dication [Sn(C2H9N2)(OH)(H2O)3]²⁺ in water, roughly square pyramidal, singlet, ligand bound by 1 amine N, protonated at amine N; ligand, in any protonation state: ethylenediamine | ωB97M-V/SMD//B3LYP-D4 with no outer waters | intrinsic atomic orbital charge on Sn 1.10 e | intrinsic atomic orbital charge on the ethylenediamine ligand 1.12 e | mean intrinsic atomic orbital charge per water ligand 0.10 e | intrinsic atomic orbital charge on the hydroxide ligand -0.53 e | intrinsic atomic orbital charge on the most positive H 0.427 e